At the at 800 nm, r2SCAN carried to HSE06's gap by Miller's rule level, INO6Rb2 in Cm, monoclinic (wavelength: 800) shows a largest phase-matched effective d at 800 nm of 5.48 pm/V, a phase-matched d²/n³ at 800 nm of 5.87 pm²/V², a powder-averaged d at 800 nm of 5.65 pm/V and a largest d for like polarisations at 800 nm of 9.38 pm/V.